First-principles data

crystal	symmetry	method	result
KBaY(BO3)2	R3m	HSE06 hybrid DFT	theoretical least direct gap 5.79 eV; theoretical band gap with spin-orbit coupling 5.79 eV
C₁₁H₁₄N₄	P1̄, triclinic	HSE06 hybrid DFT	theoretical least direct gap 4.39 eV; theoretical band gap with spin-orbit coupling 4.38 eV
C₁₆H₂₂Ce₂O₁₄P₄	P1̄, triclinic	HSE06 hybrid DFT	theoretical least direct gap 3.83 eV
CuNiS2	Cmc21	HSE06 hybrid DFT	theoretical least direct gap 0.73 eV
Sc2BrCl2	C2/m	r²SCAN+rVV10	theoretical least direct gap 0.89 eV
calcium europium antimonide CaEuSb	I4/mmm, tetragonal	HSE06 hybrid DFT	theoretical least direct gap 0.62 eV
BaLaNiNbO₆	P1, triclinic	r²SCAN+U	theoretical least direct gap 3.73 eV
Ca2BN2F	Pnma	GW (G0W0@r²SCAN)	theoretical least direct gap 5.02 eV; quasiparticle weight at valence top 0.78; quasiparticle weight at conduction bottom 0.84
rubidium hexafluoroiridate(V) (RbIrF₆)	R3̄m, rhombohedral	HSE06 hybrid DFT	theoretical least direct gap 2.02 eV
MnBO₃	P1̄, triclinic	r²SCAN+U	theoretical least direct gap 0.58 eV
potassium protactinium telluride K₃PaTe₄	Cmmm, orthorhombic	HSE06 hybrid DFT	theoretical least direct gap 1.85 eV; theoretical band gap with spin-orbit coupling 1.37 eV; theoretical least direct gap with spin-orbit coupling 1.68 eV
francium palladium fluoride Fr₃PdF₅	P4/mbm, tetragonal	HSE06 hybrid DFT	theoretical least direct gap 4.72 eV; theoretical band gap with spin-orbit coupling 4.55 eV; theoretical least direct gap with spin-orbit coupling 4.58 eV